Simulation summary

## MnFePt4Ni4 intermetallic (P2/m, #10)
r2SCAN results
remark: not the ground state
average distance between Fe and its 12 nearest neighbours: 2.566 angstrom
average distance between Mn and its 12 nearest neighbours: 2.592 angstrom

## Ni9FeSn2 intermetallic (Immm, #71)
PBEsol results
average distance between Fe and its 12 nearest neighbours: 2.487 angstrom

## MnFeCo2Ni6 (Pm)
r2SCAN results
average distance between Fe and its 12 nearest neighbours: 2.505 angstrom
average distance between Mn and its 12 nearest neighbours: 2.510 angstrom